Task: estimate the HSE06 on r2SCAN+rVV10 geometries result for a bilayer of H-WSTe (S-W-Te from the bottom) on WSe2 in AbA CbC stacking (sites lettered from the bottom, anions in capitals, strained to a common lattice) (remark: not checked against measurements).
Answer: computed VBM–CBM gap 1.08 eV

Task: estimate the r2SCAN+rVV10 result for the 180° DW on (21-30) in wurtzite-type GaN (IDB* inversion domain boundary, kinks every 2½ unit cells, wall step by motion of these kinks, biaxial strain of +1% normal to the c axis) (remark: not checked against measurements; small changes of the gap are unreliable).
Answer: computed VBM–CBM gap (of a single domain, on the supercell's k-mesh) 2.26 eV, computed VBM–CBM gap (with the walls, on the supercell's k-mesh) 2.24 eV, valence band maximum referenced to the monodomain VBM 0.05 eV and ΔEc relative to a single domain 0.02 eV

Q: What does DD-PBE0 on r2SCAN+rVV10 geometries give for perovskite-phase KTaO3 ((001) film at +1% biaxial strain, space group Amm2) (remark: not checked against measurements)?
A: The computed VBM–CBM gap is 3.86 eV.

Q: What does PBEsol give for anatase-phase TiO2 with 1 Ti replaced by W and 2 O replaced by N in a cell of 8 formula units (lowest-energy config. found, stress = 0, SG Cm) (remark: not checked against measurements)?
A: The computed VBM–CBM gap is 1.57 eV.

Q: What does HSE06 on r2SCAN+rVV10 geometries give for perovskite-phase CaHfO3 ((001) epilayer with +1% biaxial strain, sp. gr. P21/m) (remark: not checked against measurements)?
A: The computed VBM–CBM gap is 6.15 eV.

Task: estimate the HSE06 on r2SCAN+rVV10 geometries result for Si-doped monoclinic ZrO2 (P21/c) with 12.5% of the cations substituted and the dopants clustered on neighboring sites (fully relaxed Zr28Si4O64 supercell) (remark: not checked against measurements; the monoclinic phase is strongly distorted).
Answer: computed VBM–CBM gap (counting any defect levels) 5.09 eV

Task: estimate the HSE06 on r2SCAN+rVV10 geometries result for polar orthorhombic (Pca21) ZrO2 with Sr on 3.12% of the cation sites and compensating vacancies on 1.56% of the O sites ((111) film at +2% biaxial strain, one quasi-random Zr31SrO63 cell, uniform polarization reversal with oxygen crossing the cation planes, through Pbcm).
Answer: computed VBM–CBM gap (at the transition state) 4.89 eV

Task: estimate the r²SCAN result for monoclinic (P21/c) Hf0.5Zr0.5O2 with Y on 6.25% of the cation sites and compensating vacancies on 1.56% of the O sites (clamped to the polar phase's (111) plane at +1% biaxial strain, in its own lowest orientation, one quasi-random Hf15Zr15Y2O63 cell) (remark: not checked against measurements; the monoclinic phase is strongly distorted).
Answer: computed VBM–CBM gap (counting any defect levels) 4.35 eV

Task: estimate the HSE06 on r2SCAN+rVV10 geometries result for perovskite-phase CaTiO3 with La occupying 1 of the Ca sites and Ga occupying 1 of the Ti sites in 8 formula units (P1, one SQS, σij = 0) (remark: not checked against measurements).
Answer: computed VBM–CBM gap 3.95 eV

Q: What does HSE06 on r2SCAN+rVV10 geometries give for a parallel bilayer of MgCl2 on H-MoTe2 in AbA BcA stacking (stacking order: bottom → top, anions: uppercase, in-plane lattices: strained to match) (remark: not checked against measurements)?
A: The computed VBM–CBM gap is 1.45 eV.

Task: estimate the HSE06 on r2SCAN+rVV10 geometries result for Al0.67Sc0.33N, layered hexagonal, buckling suppressed by constraint, La dopant on 16.7% of cation sites (pinned to the wurtzite polymorph's (0001) surface mesh, biaxial in-plane strain of +1%, cation disorder from a single Al24Sc16La8N48 SQS) (remark: this method missed its lab check).
Answer: computed VBM–CBM gap (counting any defect levels) 2.11 eV

Q: What does r2SCAN+rVV10 give for P21/c ZrO2 co-doped with 6.25% Ta on the cation sublattice and 3.12% N on the anion sublattice (cell and ions relaxed to zero stress, single Zr30Ta2O62N2 SQS cell) (remark: not checked against measurements)?
A: The computed VBM–CBM gap (counting any defect levels) is 3.71 eV.

Q: What does r²SCAN give for Ba-doped monoclinic HfO2 (P21/c) with Ba on 3.12% of cation sites and charge-compensating vacancies on 1.56% of O sites (coherent with the (111) plane of the polar phase at 0% biaxial strain, in its own most stable orientation, one SQS supercell (Hf31BaO63)) (remark: not checked against measurements; the monoclinic phase is strongly distorted)?
A: The computed VBM–CBM gap (counting any defect levels) is 4.50 eV.

Task: estimate the HSE06 on r2SCAN+rVV10 geometries result for charge-compensated Ca-doped tetragonal HfO2 (P42/nmc) with Ca on 6.25% of cation sites and vacancies on 3.12% of O sites (cell and ions relaxed to zero stress, single Hf30Ca2O62 SQS cell) (remark: not checked against measurements; the tetragonal cell is distorted, and is tetragonal only on average).
Answer: computed VBM–CBM gap (counting any defect levels) 5.87 eV

Task: estimate the r²SCAN result for Si-doped orthorhombic Pbcn Hf0.5Zr0.5O2 with 18.8% of cation sites doped (cell and ions relaxed to zero stress, single Hf13Zr13Si6O64 SQS cell) (remark: not checked against measurements).
Answer: computed VBM–CBM gap (counting any defect levels) 4.36 eV

Task: estimate the HSE06 on r2SCAN+rVV10 geometries result for La-doped monoclinic ZrO2 (P21/c) with La on 12.5% of cation sites and charge-compensating vacancies on 3.12% of O sites (coherent with the (001) plane of the polar phase at +2% biaxial strain, in its own most stable orientation, one SQS supercell (Zr28La4O62)) (remark: not checked against measurements).
Answer: computed VBM–CBM gap (counting any defect levels) 5.11 eV

Q: What does HSE06 on r2SCAN+rVV10 geometries give for wurtzite Al0.75Sc0.25N with Y on 16.7% of the cation sites ((0001) film at -1% biaxial strain, one quasi-random Al28Sc12Y8N48 cell, lowest unconstrained path found for polarization reversal in 48 formula units)?
A: The computed VBM–CBM gap (at the transition state) is 3.84 eV.

Q: What does HSE06 on r2SCAN+rVV10 geometries give for Si-doped antipolar o-HfO2 (Pbca) with Si on 3.12% of cation sites and 3.12% of O sites vacant without charge compensation (cell and ions relaxed to zero stress, single Hf31SiO62 SQS cell) (remark: not checked against measurements)?
A: The computed VBM–CBM gap (counting any defect levels) is 2.38 eV.

Q: What does HSE06 on r2SCAN+rVV10 geometries give for wurtzite GaN co-doped with Zn (4.17% of cation sites) and Zr (4.17% of cation sites) (zero stress, one Ga44Zn2Zr2N48 SQS supercell, best unconstrained minimum-energy path found for switching 48 f.u.)?
A: The computed VBM–CBM gap (at the transition state) is 2.94 eV.

Q: What does rev-vdW-DF2 give for the AbC/AcB structure of antiparallel (AP) bilayer PtS2 (8 GPa out-of-plane compression, bottom-to-top site notation, anions capitalized) (remark: not checked against measurements)?
A: The computed VBM–CBM gap is 0.78 eV.

Q: What does HSE06 on r2SCAN+rVV10 geometries give for orthorhombic Pca2_1 ZrO2 doped with Si on 3.12% of the cation sites, with uncompensated vacancies on 1.56% of the O sites (mechanically free, single SQS configuration Zr31SiO63, uniform polarization flip, spacer layers turn polar and polar layers turn into spacers)?
A: The computed VBM–CBM gap (at the transition state) is 2.22 eV.

Task: estimate the HSE06 result for charge-compensated Al-doped tetragonal HfO2 (P42/nmc) with Al on 18.8% of cation sites and vacancies on 4.69% of O sites (cell and ions relaxed to zero stress, single Hf26Al6O61 SQS cell) (remark: not checked against measurements; the tetragonal cell is distorted, and is tetragonal only on average).
Answer: computed VBM–CBM gap (counting any defect levels) 5.65 eV

Q: What does HSE06 on r2SCAN+rVV10 geometries give for perovskite-phase SrTiO3 (strained (111) film, lattice-matched in plane to CaRuO3, P-1 structure) (remark: not checked against measurements)?
A: The computed VBM–CBM gap is 3.48 eV.

Q: What does HSE06 on r2SCAN+rVV10 geometries give for AlN (wurtzite), Lu content 33.3% of cation sites ((0001) film under -1% biaxial strain, one quasirandom Al32Lu16N48 supercell, lowest of the unconstrained polarization-reversal paths found, 48 f.u. reversed)?
A: The computed VBM–CBM gap (at the transition state) is 3.94 eV.